Simulation summary

Formula, Space group, Theory, Remark, Enthalpy of formation [eV per atom]
lead mercury sulfide PbHg2S3, "Cc, monoclinic", hybrid DFT (HSE06), doubtful: it relaxed to a cell whose proportions differ from the given one's by over 8%, -0.28